orthorhombic Ba3GeS5 (Pnma) by r²SCAN+rVV10 → theoretical Kane energy at the minimum direct band gap 0.01 eV